DFT results

Calculations on Hf₂Zr₂VN₅ in R3̄m with GGA-PBE (remark: doubtful: it includes the strain energy of another functional's geometry) yield a formation energy of -1.58 eV/atom.